Simulation summary

a 4-atom Sb cluster on bare InP(110), unreacted with the surface / r²SCAN+rVV10 (remark: this method missed its lab check) / energy difference between heaped or upright and flat-lying structures (former minus latter) 0.43 eV
the reaction (CH3)2NNH2* → CH3N(CH2)NH2* + H* on Ru(0001) precovered with 2.0 CH2CHCHCH2 per nm², 1.02 nm² cell / r²SCAN+rVV10//rev-vdW-DF2 (remark: the same calculation in rev-vdW-DF2 missed its lab check on clean surfaces' barriers; any barrier to entering the layer is left out) / Ea,app (from the gas-phase reactant) -0.81 eV
Ti(NMe2)4 adsorbed on W(110), with half a layer of O in threefold hollows (2×1), coverage 0.88 per nm², reacted: split into TiC6H18N3 (on O and W) and C2H6N (on W), 1 Ti-N bond opened / r²SCAN+rVV10 (remark: not checked against measurements; other products may be lower) / reactive adsorption energy relative to the gas-phase molecule (negative = exothermic) -2.84 eV
PtSSe on GaS with the S plane at the interface (S-Pt-Se upward), AbbA AcB stacking, sites lettered from the bottom, anions in capitals, strained to a common lattice / optB86b-vdW (remark: not checked against measurements; sensitive to the choice of valence shells) / relative stacking energy (AbbA BaC set to zero) 75.14 meV per unit cell / spacing of the atomic planes bounding the van der Waals gap 3.660 Å
α-quartz SiO2 (P3_221), Li-C pair (Li(i)–C(O)), net spin 1 μB at charge +2 and 2 μB at charge +1, in a metastable form at charge +1 / r²SCAN (remark: one charge is never the lowest (negative U); the pair isn't bound at some charges; this method missed its lab check) / charge-state transition level (+2/+1) referenced to the VBM 2.87 eV / charge-state transition level (+2/+1) under the CBM 3.74 eV
amorphous In-Ga-Zn oxide (In:Ga:Zn = 1:2:1), Ga atom (with a share of the trapped electrons; neighbours O at 1.90, 1.92 and 1.93 Å; nearest metal Zn at 2.49 Å; 1.69 Å from the defect) at an O vacancy (charge 0; the missing O was bonded to 2 Ga and 1 Zn; nearest metals Zn at 1.6 Å, Ga at 1.7 Å, Ga at 2.3 Å, Ga at 2.8 Å and Zn at 3.7 Å) / r²SCAN (remark: not checked against measurements; a learned potential made the glass; with the core hole its sign may differ) / Ga 1s XPS binding energy shift (initial-state approximation) referenced to the mean of all Ga sites in the defect-free film -0.21 eV / Ga 1s binding energy shift in the initial-state approximation, relative to the same atom without the defect -0.24 eV
Mo3Si (Pm-3n), diffusion of interstitial Cl, at the highest saddle for diffusion in three dimensions, Cl next to 3 Mo and 2 Si / r²SCAN / lower local-mode energy ħω_⊥ of chlorine transverse to the path (frozen host) 55 meV / higher Cl vibrational frequency ħω normal to the jump path in a rigid host lattice 55 meV
one H atom filling a single Ta vacancy 3.3 Å beneath the Si-terminated (10-12) facet of TaSi2, H sits at the side of the vacancy, whose formation is included / r²SCAN+rVV10 on rescaled rev-vdW-DF2 geometries (remark: the same calculation in rev-vdW-DF2 missed its lab check on pure metals) / substitution energy of H for Ta, H from gaseous ½ H2, Ta returned to solid Ta 3.61 eV / E_seg (vs. equivalent site 4.2 Å deep, negative when this site is preferred) -0.67 eV